DFT results

We ran scalar-relativistic ωB97M-V on an isolated Fe⁰–I⁰ atom pair (lowest-energy electronic solution found, vs. two non-interacting atoms) (remark: not checked against measurements) and found that its interaction energy (1.3 Å apart) is 44.56 eV, its interaction energy (1.4 Å apart) is 28.36 eV, its interaction energy (1.5 Å apart) is 17.71 eV, its interaction energy (1.6 Å apart) is 10.63 eV, its interaction energy (1.8 Å apart) is 2.707 eV and its interaction energy (2 Å apart) is -0.765 eV. We ran scalar-relativistic LDA on an isolated Be⁰–Sr⁰ atom pair (lowest-energy electronic solution found, vs. two non-interacting atoms) (remark: not checked against measurements) and found that its interaction energy (0.35 Å apart) is 955.8 eV, its interaction energy (0.4 Å apart) is 687.8 eV, its interaction energy (0.45 Å apart) is 503.0 eV, its interaction energy (0.5 Å apart) is 375.3 eV, its interaction energy (0.6 Å apart) is 222.6 eV and its interaction energy (0.7 Å apart) is 141.3 eV. We ran scalar-relativistic ωB97M-V on an isolated He⁰–Kr⁰ atom pair (lowest-energy electronic solution found, vs. two non-interacting atoms) (remark: the same calculation in r2SCAN missed its lab check on noble gases' repulsion below 80 eV) and found that its interaction energy (0.7 Å apart) is 73.01 eV, its interaction energy (0.8 Å apart) is 48.72 eV, its interaction energy (0.9 Å apart) is 34.62 eV, its interaction energy (1 Å apart) is 25.46 eV, its interaction energy (1.1 Å apart) is 18.80 eV and its interaction energy (1.2 Å apart) is 13.88 eV. When an isolated Rb⁰–Ba⁰ atom pair (lowest-energy electronic solution found, vs. two non-interacting atoms) is calculated with scalar-relativistic ωB97M-V (remark: not checked against measurements), the interaction energy (2.4 Å apart) is 3.778 eV, the interaction energy (2.6 Å apart) is 2.358 eV, the interaction energy (2.8 Å apart) is 1.579 eV, the interaction energy (3 Å apart) is 1.125 eV, the interaction energy (3.25 Å apart) is 0.783 eV and the interaction energy (3.5 Å apart) is 0.460 eV. We ran scalar-relativistic LDA on an isolated H⁰–Sn⁰ atom pair (lowest-energy electronic solution found, vs. two non-interacting atoms) (remark: not checked against measurements) and found that its interaction energy (0.05 Å apart) is 9350.1 eV, its interaction energy (0.07 Å apart) is 5837.1 eV, its interaction energy (0.1 Å apart) is 3390.9 eV, its interaction energy (0.125 Å apart) is 2343.3 eV, its interaction energy (0.15 Å apart) is 1706.5 eV and its interaction energy (0.2 Å apart) is 1014.3 eV. We ran scalar-relativistic LDA on an isolated Zn⁰–Lu⁰ atom pair (lowest-energy electronic solution found, vs. two non-interacting atoms) (remark: not checked against measurements) and found that its interaction energy (0.8 Å apart) is 416.3 eV, its interaction energy (0.9 Å apart) is 247.4 eV, its interaction energy (1 Å apart) is 152.5 eV, its interaction energy (1.1 Å apart) is 95.87 eV, its interaction energy (1.2 Å apart) is 60.89 eV and its interaction energy (1.3 Å apart) is 39.16 eV. When an isolated Sc⁰–Ba⁰ atom pair (lowest-energy electronic solution found, vs. two non-interacting atoms) is calculated with scalar-relativistic LDA (remark: not checked against measurements), the interaction energy (0.6 Å apart) is 1057.8 eV, the interaction energy (0.7 Å apart) is 626.6 eV, the interaction energy (0.8 Å apart) is 398.0 eV, the interaction energy (0.9 Å apart) is 264.7 eV, the interaction energy (1 Å apart) is 177.7 eV and the interaction energy (1.1 Å apart) is 117.9 eV. We ran scalar-relativistic MP2 on an isolated pair of neutral Cr and Tc atoms (lowest electronic state found, relative to the separate atoms) (remark: not checked against measurements; less sure, as one determinant describes the pair poorly) and found that its interaction energy (1.6 Å apart) is 1.096 eV. We ran scalar-relativistic Hartree-Fock on an isolated He⁰–Sr⁰ atom pair (lowest-energy electronic solution found, vs. two non-interacting atoms) (remark: not checked against measurements) and found that its interaction energy (1.3 Å apart) is 9.562 eV, its interaction energy (1.4 Å apart) is 6.805 eV, its interaction energy (1.5 Å apart) is 4.853 eV, its interaction energy (1.6 Å apart) is 3.486 eV, its interaction energy (1.8 Å apart) is 1.884 eV and its interaction energy (2 Å apart) is 1.122 eV. When an isolated O⁰–Te⁰ atom pair (lowest-energy electronic solution found, vs. two non-interacting atoms) is calculated with scalar-relativistic MP2 (remark: not checked against measurements), the interaction energy (0.2 Å apart) is 7706.0 eV, the interaction energy (0.25 Å apart) is 4750.8 eV, the interaction energy (0.3 Å apart) is 3125.4 eV, the interaction energy (0.35 Å apart) is 2177.2 eV, the interaction energy (0.4 Å apart) is 1573.5 eV and the interaction energy (0.45 Å apart) is 1151.2 eV. We ran scalar-relativistic r²SCAN on an isolated Ni⁰–Re⁰ atom pair (lowest-energy electronic solution found, vs. two non-interacting atoms) (remark: not checked against measurements) and found that its interaction energy (0.35 Å apart) is 7471.0 eV, its interaction energy (0.4 Å apart) is 5033.0 eV, its interaction energy (0.45 Å apart) is 3510.8 eV, its interaction energy (0.5 Å apart) is 2516.0 eV, its interaction energy (0.6 Å apart) is 1342.8 eV and its interaction energy (0.7 Å apart) is 724.6 eV. We ran scalar-relativistic Hartree-Fock on an isolated Rb⁰–Lu⁰ atom pair (lowest-energy electronic solution found, vs. two non-interacting atoms) (remark: not checked against measurements) and found that its interaction energy (1.4 Å apart) is 50.41 eV, its interaction energy (1.5 Å apart) is 36.27 eV, its interaction energy (1.6 Å apart) is 26.48 eV, its interaction energy (1.8 Å apart) is 14.59 eV, its interaction energy (2 Å apart) is 8.326 eV and its interaction energy (2.2 Å apart) is 4.867 eV. When an isolated Na⁰–Rb⁰ atom pair (lowest-energy electronic solution found, vs. two non-interacting atoms) is calculated with scalar-relativistic CCSD(T) (remark: not checked against measurements), the interaction energy (3 Å apart) is -0.378 eV. We ran scalar-relativistic CCSD(T) on an isolated Sb⁰–Pt⁰ atom pair (lowest-energy electronic solution found, vs. two non-interacting atoms) (remark: not checked against measurements; lacks spin-orbit coupling, which matters here) and found that its interaction energy (1.2 Å apart) is 134.6 eV, its interaction energy (1.3 Å apart) is 85.87 eV, its interaction energy (1.4 Å apart) is 54.19 eV, its interaction energy (1.5 Å apart) is 33.06 eV, its interaction energy (1.6 Å apart) is 19.35 eV and its interaction energy (1.8 Å apart) is 4.790 eV. We ran scalar-relativistic CCSD(T) on an isolated Cd⁰–Os⁰ atom pair (lowest-energy electronic solution found, vs. two non-interacting atoms) (remark: not checked against measurements) and found that its interaction energy (0.9 Å apart) is 442.9 eV and its interaction energy (1 Å apart) is 276.1 eV. We ran scalar-relativistic MP2 on an isolated pair of neutral N and Kr atoms (lowest electronic state found, relative to the separate atoms) (remark: not checked against measurements) and found that its interaction energy (2.8 Å apart) is 0.130 eV, its interaction energy (3 Å apart) is 0.050 eV and its interaction energy (3.25 Å apart) is 0.008 eV. When an isolated pair of neutral Kr and Cd atoms (lowest electronic state found, relative to the separate atoms) is calculated with scalar-relativistic Hartree-Fock (remark: not checked against measurements), the interaction energy (1.3 Å apart) is 60.95 eV, the interaction energy (1.4 Å apart) is 42.32 eV, the interaction energy (1.5 Å apart) is 29.74 eV, the interaction energy (1.6 Å apart) is 21.11 eV, the interaction energy (1.8 Å apart) is 10.96 eV and the interaction energy (2 Å apart) is 5.958 eV. We ran scalar-relativistic MP2 on an isolated Al⁰–Ga⁰ atom pair (lowest-energy electronic solution found, vs. two non-interacting atoms) (remark: not checked against measurements) and found that its interaction energy (1.1 Å apart) is 41.64 eV, its interaction energy (1.2 Å apart) is 28.18 eV, its interaction energy (1.3 Å apart) is 19.26 eV, its interaction energy (1.4 Å apart) is 13.13 eV, its interaction energy (1.5 Å apart) is 8.800 eV and its interaction energy (1.6 Å apart) is 5.473 eV. We ran scalar-relativistic Hartree-Fock on an isolated N⁰–Te⁰ atom pair (lowest-energy electronic solution found, vs. two non-interacting atoms) (remark: not checked against measurements) and found that its interaction energy (1.6 Å apart) is 2.390 eV and its interaction energy (1.8 Å apart) is 0.356 eV. We ran scalar-relativistic Hartree-Fock on an isolated Cu⁰–Pb⁰ atom pair (lowest-energy electronic solution found, vs. two non-interacting atoms) (remark: not checked against measurements) and found that its interaction energy (0.8 Å apart) is 510.7 eV and its interaction energy (0.9 Å apart) is 317.6 eV. When an isolated Ca⁰–In⁰ atom pair (lowest-energy electronic solution found, vs. two non-interacting atoms) is calculated with scalar-relativistic MP2 (remark: not checked against measurements), the interaction energy (0.3 Å apart) is 6706.7 eV, the interaction energy (0.35 Å apart) is 4517.8 eV, the interaction energy (0.4 Å apart) is 3171.9 eV, the interaction energy (0.45 Å apart) is 2301.8 eV, the interaction energy (0.5 Å apart) is 1718.3 eV and the interaction energy (0.6 Å apart) is 1001.6 eV. We ran scalar-relativistic r²SCAN on an isolated Na⁰–In⁰ atom pair (lowest-energy electronic solution found, vs. two non-interacting atoms) (remark: not checked against measurements) and found that its interaction energy (0.5 Å apart) is 1050.1 eV, its interaction energy (0.6 Å apart) is 596.3 eV, its interaction energy (0.7 Å apart) is 362.3 eV, its interaction energy (0.8 Å apart) is 232.6 eV, its interaction energy (0.9 Å apart) is 152.0 eV and its interaction energy (1 Å apart) is 96.72 eV. When an isolated Cr⁰–Se⁰ atom pair (lowest-energy electronic solution found, vs. two non-interacting atoms) is calculated with scalar-relativistic LDA (remark: not checked against measurements), the interaction energy (1.2 Å apart) is 41.27 eV, the interaction energy (1.3 Å apart) is 24.66 eV, the interaction energy (1.4 Å apart) is 14.02 eV, the interaction energy (1.5 Å apart) is 7.147 eV, the interaction energy (1.6 Å apart) is 2.746 eV and the interaction energy (1.8 Å apart) is -1.945 eV. We ran scalar-relativistic LDA on an isolated Be⁰–K⁰ atom pair (lowest-energy electronic solution found, vs. two non-interacting atoms) (remark: not checked against measurements) and found that its interaction energy (2.2 Å apart) is 0.916 eV, its interaction energy (2.4 Å apart) is 0.420 eV, its interaction energy (2.6 Å apart) is -0.025 eV, its interaction energy (2.8 Å apart) is -0.275 eV and its interaction energy (3 Å apart) is -0.397 eV.